First-principles data

formula; space group; theory; remark; magnetic moment per atom [μB per atom]
NbV2; P63/mmc; r²SCAN; -; 0.0
AuSi2P3; P3m1, no. 156; HSEsol; -; 0.0
Ba2Sr2HgMn2O9; P321, no. 150; r2SCAN+U; the magnetic order is undecided; 0.0
Li2WN2; R3m, no. 160; r²SCAN; -; 0.0
K2MgNb4O8; R-3m, no. 166; HSE06; -; 0.0
OsGeSi; P4mm, no. 99; PBEsol; -; 0.0
CaBe2P2; P-3m1; r²SCAN; -; 0.0
ordered Ge0.125Si0.875O2; P3_121, no. 152; r²SCAN; -; 0.0
CoSc2RhTe2; P-4m2, no. 115; r²SCAN; -; 0.0
ThN2; I4/mmm, no. 139; r²SCAN; -; 0.0
FeIrSb5Te; C2/m; r²SCAN; -; 0.0
LiAlGe6; P-1, no. 2; r2SCAN+rVV10; -; 0.0